{"formula": "KTiPCl", "sg": "R3m", "case": "-4.5% axial strain in the [0001] direction", "xc": "PBEsol", "lattice constant a [Å]": 3.755, "lattice constant c [Å]": 21.02, "density [g/cm³]": 2.976, "mean distance to the nearest neighbour [Å]": 2.652, "shortest distance from Cl to its first shell of neighbours [Å]": 2.731, "longest distance from Cl to its first shell of neighbours [Å]": 2.731}
{"formula": "InAl2BN4", "sg": "Cm", "xc": "PBEsol", "lattice constant a [Å]": 11.07, "lattice constant b [Å]": 3.077, "lattice constant c [Å]": 5.428, "density [g/cm³]": 4.734, "mean distance to the nearest neighbour [Å]": 1.762, "β of the conventional cell [°]": 116.7}
{"formula": "Ta2Ga", "sg": "P63/mmc", "xc": "PBE", "lattice constant a [Å]": 4.640, "lattice constant c [Å]": 5.489, "density [g/cm³]": 14.01, "mean distance to the nearest neighbour [Å]": 2.701}
{"formula": "silicon(IV) oxide (SiO2)", "sg": "Ima2", "case": "biaxial ε_∥ = +1%, (001) plane", "xc": "PBEsol", "remark": "doubtful", "lattice constant a [Å]": 10.09, "lattice constant b [Å]": 8.602, "lattice constant c [Å]": 5.119}